Calculated properties

Co/Si-terminated CoSi₂(110) with adsorbed CHCHCCHC / rev-vdW-DF2 / net QTAIM charge on the adsorbate -2.48 e / Δφ on adsorption at 1.21 nm² per adsorbate -0.33 eV / maximum harmonic vibrational wavenumber of the adsorbate 3046 cm⁻¹
CH₃CHI adsorbed on Ru(0001) precovered with 1.3 hfac per nm², 1.59 nm² cell, hfac: hexafluoroacetylacetonate / rev-vdW-DF2 / net QTAIM charge on the adsorbate 0.03 e / ΔWF on adsorption -0.39 eV / maximum harmonic vibrational wavenumber of the adsorbate 2990 cm⁻¹
SiH₂I₂ adsorbed at Co/Si-terminated CoSi(100) with 1.3 nm⁻² of pre-adsorbed iPr-amd, 1.56 nm² cell, iPr-amd: N,N'-diisopropylacetamidinate / rev-vdW-DF2 / net QTAIM charge on the adsorbate -0.24 e / ΔWF on adsorption 0.41 eV / maximum harmonic vibrational wavenumber of the adsorbate 2078 cm⁻¹
SiH3 adsorbed on Si-terminated Mo3Si(110) precovered with 6.7 I per nm², 1.35 nm² cell / rev-vdW-DF2 / net QTAIM charge on the adsorbate 0.04 e / ΔWF on adsorption 0.09 eV / maximum harmonic vibrational wavenumber of the adsorbate 2228 cm⁻¹
Hf/N-terminated HfN(100) with adsorbed Hf(HCl)(NH)Cl / rev-vdW-DF2 / net QTAIM charge on the adsorbate -0.58 e / Δφ on adsorption at 1.03 nm² per adsorbate 0.05 eV / maximum harmonic vibrational wavenumber of the adsorbate 3436 cm⁻¹
CCH2CHCC adsorbed on Ir(100) / rev-vdW-DF2 / net QTAIM charge on the adsorbate -0.64 e / Δφ on adsorption at 1.19 nm² per adsorbate -0.68 eV / maximum harmonic vibrational wavenumber of the adsorbate 3034 cm⁻¹
Al(N(CH3)2)3 adsorbed on Al-terminated RuAl(100) precovered with 1.9 tmm per nm², 1.61 nm² cell, tmm: trimethylenemethane / rev-vdW-DF2 / net QTAIM charge on the adsorbate -0.44 e / ΔWF on adsorption -0.29 eV / maximum harmonic vibrational wavenumber of the adsorbate 3087 cm⁻¹
Si₃H₈ on the CH₃-modified TaSi₂(10-12) slab (silicon termination, initial CH₃ surface density 7.9 per nm²), 1.53 nm² of surface per periodic cell / rev-vdW-DF2 (remark: the surface itself rearranges; the layer rearranges into a lower form than its reference; an adsorbed state may be short-lived; it may split as it lands; the layer has a lower arrangement that the search missed) / net QTAIM charge on the adsorbate 0.01 e / ΔWF on adsorption -0.02 eV / maximum harmonic vibrational wavenumber of the adsorbate 2161 cm⁻¹